Calculated properties

Ga-As hydrolysis step in acidic wet etching of GaAs (modeled by the Ga(OH)2(H2O)-AsH2 cluster) with aqueous H3O⁺, 4 further explicit waters, etchant at 1 mol/L, hydrolysis
functional: PBE0-D3(BJ)/SMD//B3LYP-D4
remark: this method missed its lab check; includes the metal's uptake of water; the metal may hold too few waters
Gibbs free energy of association of the separated reactants into the reactant complex at 25 °C: -34.2 kJ/mol
Gibbs energy of the first transition state relative to the separated reactants (3 H transfers, 25 °C): 31.6 kJ/mol
Gibbs free energy of the intermediate (bond intact, no new ligand other than water on the metal) relative to the separated reactants at 25 °C: 5.0 kJ/mol
relative free energy of the product complex (PC) at 25 °C, with the sum of the isolated reactants set to zero: -0.9 kJ/mol

aqueous-phase rupture of the Hf–O linkage in Hf(OH)3-OHf(OH)3, a cluster mimicking HfO2, by a pair of HF molecules, 3 further explicit waters, etchant at 1 mol/L, its parts already together, a path on which the metal first binds the new group
functional: r2SCAN-D4/SMD//B3LYP-D4
remark: this method missed its lab check; includes the metal's uptake of water; the metal may hold too few waters; forms with a further bridge, which can be much lower, were left out
Gibbs free energy of association of the separated reactants into the reactant complex at 25 °C: -93.0 kJ/mol
ΔG at 25 °C from the separated reactants to the first transition state (Hf–F bond formation with hydrogen transfer): -90.1 kJ/mol
G_rel of the 1st intermediate (intact bond, new metal-bound group other than H2O, T = 25 °C, referenced to separated reactants): -159.1 kJ/mol
relative Gibbs energy of TS2 at 25 °C (forming Hf–F bond, 2 H transfers, separated reactants = 0): -112.5 kJ/mol
ΔG of the second intermediate vs. separated reactants (bond intact, new ligand other than H2O on the metal, 25 °C): -199.5 kJ/mol
Gibbs free energy of TS3 (2 H transfers) relative to the separated reactants at 25 °C: -152.2 kJ/mol

the aqueous cleavage of the In-N bond of In(OH)2(H2O)-NHIn(OH)2(H2O) (a cluster model of InN) by HF, 3 further explicit waters, etchant at 1 mol/L, a path on which the metal first binds the new group
functional: ωB97M-V/C-PCM//B3LYP-D4
remark: this method missed its lab check; includes the metal's uptake of water; the metal may hold too few waters; forms with a further bridge, which can be much lower, were left out
Gibbs free energy of association of the separated reactants into the reactant complex at 25 °C: -66.5 kJ/mol
G_rel of the 1st TS (forming In–F bond, 25 °C, zero at separated reactants): -41.8 kJ/mol
relative Gibbs energy ΔG of the intermediate (bond uncleaved, incoming non-water group bound to the metal, 25 °C, separated reactants as zero): -84.9 kJ/mol
ΔG(TS2, In–N cleavage + H transfer) vs. separated reactants at 25 °C: -1.7 kJ/mol
relative free energy of the product complex (PC) at 25 °C, with the sum of the isolated reactants set to zero: -64.5 kJ/mol

aqueous cleavage of the Si-O bond of SiF2-O in the ring SiF2O(SiH2O)4 (a cluster model of SiO2) by HF, 3 further explicit waters, etchant at 1 mol/L, associative path
functional: PBE0-D3(BJ)/SMD//B3LYP-D4
remark: this method missed its lab check
Gibbs free energy of association of the separated reactants into the reactant complex at 25 °C: 26.9 kJ/mol
ΔG at 25 °C from the separated reactants to the first transition state (Si–F bond formation with hydrogen transfer): 41.1 kJ/mol
Gibbs energy of the addition intermediate at 25 °C measured from the isolated reactants: 20.0 kJ/mol
ΔG(TS2, Si–O cleavage + H transfer) vs. separated reactants at 25 °C: 48.8 kJ/mol
relative free energy of the product complex (PC) at 25 °C, with the sum of the isolated reactants set to zero: 27.8 kJ/mol

the aqueous cleavage of the Si-H bond of Si(OSiH3)3-H (a cluster model of silicon's native oxide) by H3PO4, 3 further explicit waters, etchant at 1 mol/L, associative path
functional: LC-ωPBE-D3(BJ)/SMD//B3LYP-D4
remark: this method missed its lab check
Gibbs free energy of association of the separated reactants into the reactant complex at 25 °C: 35.1 kJ/mol
Gibbs energy of the addition intermediate at 25 °C measured from the isolated reactants: 65.1 kJ/mol
G_rel of the second TS (Si–H bond rupture with H transfer, 25 °C, zero at the isolated reactants): 106.2 kJ/mol
relative free energy of the product complex (PC) at 25 °C, with the sum of the isolated reactants set to zero: -68.3 kJ/mol

the aqueous cleavage of the Si-H bond of Si(GeH3)(SiH3)2-H (a cluster model of SiGe) by F⁻, 3 further explicit waters, etchant at 1 mol/L, associative path
functional: LC-ωPBE-D3(BJ)/SMD//B3LYP-D4
remark: this method missed its lab check
Gibbs free energy of association of the separated reactants into the reactant complex at 25 °C: 35.5 kJ/mol
G_rel of the 1st TS (forming Si–F bond, 25 °C, zero at separated reactants): 70.3 kJ/mol
Gibbs energy of the addition intermediate at 25 °C measured from the isolated reactants: 63.6 kJ/mol
G_rel of the second TS (Si–H bond rupture with H transfer, 25 °C, zero at the isolated reactants): 136.2 kJ/mol
relative free energy of the product complex (PC) at 25 °C, with the sum of the isolated reactants set to zero: 12.9 kJ/mol

the aqueous oxidation of the Si-H bond of Si(OSiH3)3-H (a cluster model of silicon's native oxide) by H2O2 with F⁻, 3 further explicit waters, etchant at 1 mol/L, its parts already together, multistep oxidation
functional: r2SCAN-D4/SMD//B3LYP-D4
remark: this method missed its lab check
Gibbs free energy of association of the separated reactants into the reactant complex at 25 °C: 29.6 kJ/mol
ΔG at 25 °C from the separated reactants to the first transition state (Si–O bond formation with hydrogen transfer): 51.2 kJ/mol
Gibbs energy of the addition intermediate at 25 °C measured from the isolated reactants: 42.3 kJ/mol
Gibbs energy of the second transition state relative to the separated reactants (H-O forms, Si-H breaks, O-O breaks and 2 H transfers, 25 °C): 52.1 kJ/mol
relative free energy of the product complex (PC) at 25 °C, with the sum of the isolated reactants set to zero: -426.9 kJ/mol

breaking of the Si-O bond in a cluster model of SiO2, Si(OH)F2-OSiH3, on reaction with HF2⁻ in the aqueous phase, 1 further explicit water, etchant at 1 mol/L, associative path
functional: ωB97M-V/SMD//B3LYP-D4
remark: this method missed its lab check; with so few waters the separated reactants lie too high, so the etchant seems too reactive
Gibbs free energy of association of the separated reactants into the reactant complex at 25 °C: 9.1 kJ/mol
ΔG at 25 °C from the separated reactants to the first transition state (Si–F bond formation with hydrogen transfer): 16.2 kJ/mol
Gibbs energy of the addition intermediate at 25 °C measured from the isolated reactants: -10.3 kJ/mol
ΔG(TS2, Si–O cleavage + H transfer) vs. separated reactants at 25 °C: 29.4 kJ/mol
relative free energy of the product complex (PC) at 25 °C, with the sum of the isolated reactants set to zero: -25.8 kJ/mol

neutral Si–Sn bond hydrolysis in SiH3–SnH3 (SiGeSn cluster model) in water, 3 further explicit waters, in pure water, direct path with no adduct
functional: PBE0-D3(BJ)/SMD//B3LYP-D4
remark: this method missed its lab check
Gibbs free energy of association of the separated reactants into the reactant complex at 25 °C: 18.6 kJ/mol
relative free energy of the first TS at 25 °C (Si–O formation, Si–Sn rupture and H transfer, separated reactants taken as zero): 73.8 kJ/mol
Gibbs free energy of the intermediate (bond cleaved, new group on the central atom) relative to the separated reactants at 25 °C: 52.6 kJ/mol
free energy at 25 °C of the second activated complex (2 hydrogen transfers) relative to the sum of the individual reactant free energies: 67.4 kJ/mol
relative free energy of the product complex (PC) at 25 °C, with the sum of the isolated reactants set to zero: -19.9 kJ/mol

F⁻ attack on a GeH3-SiH3 cluster representing SiGe with Ge–Si bond rupture in aqueous medium, 3 further explicit waters, etchant at 1 mol/L, direct path with no adduct
functional: ωB97M-V/SMD//B3LYP-D4
remark: this method missed its lab check
Gibbs free energy of association of the separated reactants into the reactant complex at 25 °C: 33.6 kJ/mol
Gibbs energy of the first intermediate relative to the separated reactants (with the bond broken and a new group on the center, 25 °C): 159.3 kJ/mol
ΔG(separated reactants → Int2) at 25 °C, with the bond cleaved and a new substituent on the central atom: 154.3 kJ/mol
Gibbs free energy of TS3 (H transfer) relative to the separated reactants at 25 °C: 162.4 kJ/mol
relative free energy of the product complex (PC) at 25 °C, with the sum of the isolated reactants set to zero: 39.2 kJ/mol

the aqueous cleavage of the Si-O bond of Si(OH)3-OTi(OH)3 (a cluster model of a silicate of Ti) by acid hydrolysis with H3O⁺, 3 further explicit waters, etchant at 1 mol/L, associative path
functional: LC-ωPBE-D3(BJ)/SMD//B3LYP-D4
remark: this method missed its lab check; includes the metal's uptake of water; the metal may hold too few waters; forms with a further bridge, which can be much lower, were left out
Gibbs free energy of association of the separated reactants into the reactant complex at 25 °C: 19.8 kJ/mol
G_rel of the 1st TS (forming Si–O bond, 25 °C, zero at separated reactants): 68.9 kJ/mol
Gibbs free energy of the first intermediate (adduct) relative to the separated reactants at 25 °C: 51.1 kJ/mol
G(INT2, adduct) − G(separated reactants) at 25 °C: 62.7 kJ/mol
free energy at 25 °C of the third activated complex (cleavage of the Si-O bond) with the separated reactants taken as zero: 67.6 kJ/mol
relative free energy of the product complex (PC) at 25 °C, with the sum of the isolated reactants set to zero: 28.7 kJ/mol

aqueous cleavage of the In-O bond of In(OH)2(H2O)-OZn(OH)(H2O)2 (a cluster model of an oxide of In, Ga, Zn or Sn, such as IGZO or ITO) by oxalic acid, 3 further explicit waters, etchant at 1 mol/L, a path on which the metal first binds the new group
functional: r2SCAN-D4/SMD//B3LYP-D4
remark: this method missed its lab check; includes the metal's uptake of water; the metal may hold too few waters; forms with a further bridge, which can be much lower, were left out
Gibbs free energy of association of the separated reactants into the reactant complex at 25 °C: -84.1 kJ/mol
G_rel of the 1st TS (forming In–O bond, 25 °C, zero at separated reactants): -65.0 kJ/mol
G_rel of the 1st intermediate (intact bond, new metal-bound group other than H2O, T = 25 °C, referenced to separated reactants): -93.5 kJ/mol
Gibbs free energy change ΔG on going from the separated reactants to the second TS (In–O bond formation) at 25 °C: -64.9 kJ/mol
ΔG of the second intermediate vs. separated reactants (bond intact, new ligand other than H2O on the metal, 25 °C): -107.5 kJ/mol
free energy at 25 °C of the third activated complex (cleavage of the In-O bond) with the separated reactants taken as zero: -67.0 kJ/mol